Calculated properties

Calculations on the band of the Si-O stretch of O bonded to B and Si (mixed with the B-O stretch of O bonded to B and Si; the lower in wavenumber of 2 such; one mode per cell) at the reacting site after the step B-O-H* + Hf(NMe2)4 → B-O-Hf(NMe2)3* + HNMe2 (earlier: BCl3 binds at O-H and loses Cl as HCl, then H2O replaces the grafted group's Cl with OH, releasing HCl (twice)) on α-cristobalite SiO$_2$(101) surface with 4.9 single silanol groups per nm² (1.6 nm² supercell) with rev-vdW-DF2 (remark: not checked against measurements; the product may have lower forms) yield an infrared intensity I$_⊥$ (per cell, field perpendicular to the surface plane) of 5.9 km/mol.